crystal & space group & case & measured & method & remark & result \\
\hline
SrRhAl4Si2 & P4/mmm & mercury-for-aluminum substitution, substitution level 1/16 & - & DFT (PBEsol) & - & ΔE_sub 0.85 eV \\
(100) In5P2AsSb2 surface & Imm2 & thickness t = 4.4 Å & - & DFT (LDA) & doubtful: it includes the strain energy of another functional's geometry & surface formation energy 0.51 J/m2 \\
GaAl5N4P2 & P3m1 & neutral aluminum vacancy defect (site 1 of 5), 36-site supercell, all Δμ = 0 relative to the elemental phases & - & PET-OMat-S (machine-learned potential) & - & formation enthalpy 4.59 eV \\
Fe2MnSnN & P4/mmm & - & - & LDA+SOC & doubtful & mean density of states in a window of roughly ±0.4 eV centred on E_F 1.274 states/eV per atom \\
kesterite-type CZGS & - & tin-for-zinc substitution, substitution level 1/5 & - & DFT (PBEsol) & - & ΔE_sub 2.09 eV \\
IrNiSe4 & C2/m & neutral selenium vacancy defect (next to 2 Ir and 1 Ni), 36-atom supercell & - & r²SCAN+D3(BJ) & - & average outward breathing displacement of the defect's nearest neighbours 0.039 Å; max. displacement of host atoms 0.098 Å \\
CaSn2Br6 & C2/m & sheet, 1 layer & - & r²SCAN-L & doubtful: it includes the strain energy of another functional's geometry & formation enthalpy -1.37 eV atom⁻¹ \\
Rb2Ag2ZrS2Se2 & C2 & lanthanum-for-zirconium substitution, substitution level 1/4 & - & hybrid DFT (HSE06) & - & computed widest band gap in the vicinity of the Fermi level 2.599 eV; computed highest occupied to lowest unoccupied eigenvalue gap 0.000 eV \\
Ba2AlSiP & P-1 & neutral phosphorus-on-aluminum antisite, 30-site supercell, all Δμ = 0 relative to the elemental phases & - & PET-MAD-S 1.6 (machine-learned potential) & - & formation enthalpy 0.05 eV \\
(10-11) Ta2W3 surface & R-3m & thickness t = 15.0 Å & - & DFT (r2SCAN) & - & surface formation energy 3.71 J/m2 \\
Cd3Zn2S3Te2 & Cm & (010) surface, 4.2 Å film & - & vdW-DF2 & - & CBM depth below vacuum 4.02 eV \\
RbAgI2 & I-4m2 & neutral native silver interstitial, 36-atom supercell & - & DFT (PBEsol) & doubtful: the moment doesn't fit the electron count, so bands are partly filled on this k-mesh & computed widest band gap in the vicinity of the Fermi level 1.705 eV; computed highest occupied to lowest unoccupied eigenvalue gap 0.000 eV \\
Ba4PtAg2 & P-1 & neutral silver vacancy defect, 35-atom supercell & - & hybrid DFT (HSE06) & - & mean density of states in a window of roughly ±0.4 eV centred on E_F 0.531 states/eV per atom \\
Sr2HfTe4 & Pbam & (100) surface, 8.2 Å film & - & DFT (PBEsol) & - & surface formation energy 0.57 J/m2 \\
(110) Zr3RuO surface & Cmcm & thickness t = 9.4 Å & - & DFT (r2SCAN) & - & computed band gap E_g 0.00 eV \\
W2SnS4Se2 & - & neutral tungsten vacancy defect (next to 3 S and 3 Se) in a sheet, 27-site supercell, all Δμ = 0 relative to the elemental phases & - & LAK & doubtful: it includes the strain energy of another functional's geometry & formation enthalpy 4.47 eV \\
VNICl3 & P-1 & - & - & PET-OMAD-S+D3(BJ) (machine-learned potential) & - & V/N 23.7 Å3/atom \\
SnSi11 & Pm & neutral silicon vacancy defect (site 8 of 11), 24-atom supercell & - & DFT (r2SCAN) & doubtful & total spin moment per cell 0.296 μB; largest single-site spin moment (m_max) 0.029 μB \\
Zr2PdAu3 & P4mm & neutral interstitial boron, 24-site supercell, all Δμ = 0 relative to the elemental phases & - & hybrid DFT (HSE06) & doubtful: it includes the strain energy of another functional's geometry & formation enthalpy 0.76 eV \\
Cd5Se2Te3 & Imm2 & neutral tellurium vacancy defect (site 2 of 2), 30-atom supercell & undoped CdSe0.4Te0.6 (alloy): band gap 1.32 eV (minimum of gap versus composition) & DFT (r2SCAN) & - & computed widest band gap in the vicinity of the Fermi level 1.415 eV; computed highest occupied to lowest unoccupied eigenvalue gap 1.415 eV \\
(010) CaYO4 surface & Cm & thickness t = 5.6 Å & - & DFT (PBEsol) & - & computed band gap E_g 0.00 eV \\
Co2Ga2Ge & P-3m1 & Si substituting for Ga, 1 in 12 & - & MACE-MPA-0 (machine-learned potential) & - & ΔE_sub -0.21 eV \\
Rb2KAs & P6_3/mmc & neutral interstitial hydrogen, 32-atom supercell & - & DFT (r2SCAN) & - & max. displacement of host atoms 0.275 Å \\
LiZn2GaSe4 & I-42m & titanium-for-gallium substitution, substitution level 1/4 & - & MACE-MPA-0 (machine-learned potential) & - & ΔE_sub -0.40 eV \\
MgBeZn2Te4 & P3m1 & (11-20) surface, 6.4 Å film & - & hybrid DFT (HSE06) & - & computed smallest direct gap 2.829 eV \\
Au6Cu5 & Immm & Ag substituting for Au (next to 5 Au and 6 Cu), 1 in 18 & - & r²SCAN+SOC & doubtful: it includes the strain energy of another functional's geometry & ΔE_sub 0.29 eV \\
Nb2Pd9Zn & P4/mmm & - & - & HISS & doubtful: the average over energy may be far from the value at the Fermi level itself, and can even change the other way & mean density of states in a window of roughly ±0.4 eV centred on E_F 0.339 states/eV per atom \\
WAl5 & P6_322 & gold-for-aluminum substitution (site 1 of 3), substitution level 1/30 & - & r²SCAN+SOC & - & ΔE_sub 1.00 eV \\
(11-20) CoPt3 surface & R-3m & thickness t = 5.4 Å & - & DFT (r2SCAN) & - & net magnetic moment μ 0.83 Bohr magnetons per atom \\
MgGeAs2 & I-42d & V substituting for Ge, 1 in 8 & - & PBEsol+U & - & total spin moment per cell 1 μB; largest single-site spin moment (m_max) 1.480 μB \\
MoCo3Si5 & I-4m2 & - & - & hybrid DFT (HSE06) & - & mean density of states in a window of roughly ±0.4 eV centred on E_F 0.216 states/eV per atom \\
FeCo2Pt5Ni2 & P2/m & - & - & DFT (PBEsol) & - & minimum distance between any two atoms 2.524 Å \\